First-principles data

aluminum on the gallium site with added hydrogen near the interface of a-SiO2 on a-InGaZnO4, 0.3 Å into the amorphous InGaZnO4 from interface 1 by HSE06 (remark: one site in one model) => net spin polarization N↑ − N↓ in charge state +1 0.00 Bohr magnetons
H_i near the a-Al2O3/a-In3GaZn2O8 interface, 0.5 Å into the amorphous Al2O3 from interface 2, bonded to 1 O at charge +1, bonded to 1 In + 1 Zn at charge -1 by HSE06 (remark: one site in one model; its depth differs with its charge) => net spin polarization N↑ − N↓ in charge state +1 0.00 Bohr magnetons, distance from the H atom to its nearest bonded neighbor, O, in the +1 charge state 0.989 Å, intrinsic atomic orbital charge, H atom, q = +1 0.36 e
Si vacancy with added 4 H near the interface of SiO2 on the polar faces of 4H-SiC, 3.2 Å into the 4H-SiC from interface 1, the Si face, (0001), of 4H-SiC against SiO2 by HSE06 (remark: one site in one model) => net spin polarization N↑ − N↓ in charge state 0 0.00 Bohr magnetons
O-deficient site (V_O) with 2 H added, close to the a-HfO2/a-InGa3Zn2O8 interface, 0.2 Å into the amorphous HfO2 from interface 1 by HSE06 (remark: one site in one model) => net spin polarization N↑ − N↓ in charge state 0 0.00 Bohr magnetons
near-interface oxygen vacancy in a-HfO2/a-InGaZn4O7, 6.6 Å into the amorphous InGaZn4O7 from interface 2, at a site bonded to 1 Ga + 1 In + 2 Zn by HSE06 (remark: one site in one model) => net spin polarization N↑ − N↓ in charge state +1 1 Bohr magnetons, d_min(Ga-Zn) across the vacancy, q = +1 3.37 Å, max. Hirshfeld spin per atom (Ga, q = +1) 0.40 Bohr magnetons
Si4O5N2 layer on Si(001), Si dangling bond (backed by three Si, a centre of the Pb family) near the interface, 0.9 Å into the Si from interface 1 by HSE06 (remark: one site in one model) => net spin polarization N↑ − N↓ in charge state 0 1 Bohr magnetons, nearest-neighbour distance of the Si atom (Si–Si), q = 0 2.292 Å, intrinsic atomic orbital charge, Si atom, q = 0 -0.13 e, max. Hirshfeld spin per atom (Si, q = 0) 0.58 Bohr magnetons
substitutional Fe–Se vacancy complex, with Fe at the W site, in freestanding monolayer 2H-WSe2 by HSE06 (remark: may be a broken-symmetry spin state; such sites, shapes and spins missed their lab check) => total magnetic moment (spin only) in charge state +1 1 Bohr magnetons, total magnetic moment (spin only) in charge state 0 2 Bohr magnetons
Zn substituting for Al near the a-Al2O3/a-InGaZn4O7 interface, 5.2 Å into the amorphous Al2O3 from interface 1, at a site bonded to 4 O by HSE06 (remark: one site in one model) => net spin polarization N↑ − N↓ in charge state -1 0.00 Bohr magnetons, distance from the Zn atom to its nearest bonded neighbor, O, in the -1 charge state 1.917 Å, intrinsic atomic orbital charge, Zn atom, q = -1 1.56 e
Sn_P in free-standing monolayer phosphorene by HSE06 (remark: such sites, shapes and spins missed their lab check) => total magnetic moment (spin only) in charge state +1 0.0 Bohr magnetons, d_NN(Sn–P), q = +1 2.52 Å, Bader charge on Sn (q = +1) 0.94 e, total magnetic moment (spin only) in charge state 0 1 Bohr magnetons, d_NN(Sn–P), q = 0 2.54 Å, Bader charge on Sn (q = 0) 0.82 e
substitutional Hf–Se vacancy complex, with Hf at the Mo site, in freestanding monolayer 2H-MoSe2 by HSE06 (remark: the spin is unsure; may be a broken-symmetry spin state; such sites, shapes and spins missed their lab check) => total magnetic moment (spin only) in charge state +1 1 Bohr magnetons
structural model 2 of the Si(001)/SiO2 interface, Si dangling bond (backed by three Si, a model of the Pb1 centre) near the interface, 1.1 Å into the Si from interface 2 by HSE06 (remark: one site in one model) => net spin polarization N↑ − N↓ in charge state +1 0.00 Bohr magnetons, nearest-neighbour distance of the Si atom (Si–Si), q = +1 2.297 Å, intrinsic atomic orbital charge, Si atom, q = +1 0.15 e
a Ga dangling bond (backed by three N) near the interface of Si3N4 on the polar faces of GaN, 0.6 Å into the GaN from interface 1, the Ga face, (0001), of GaN against Si3N4 by HSE06 (remark: one site in one model) => net spin polarization N↑ − N↓ in charge state +1 0.00 Bohr magnetons, distance from the Ga atom to its nearest bonded neighbor, N, in the +1 charge state 1.879 Å, intrinsic atomic orbital charge, Ga atom, q = +1 0.92 e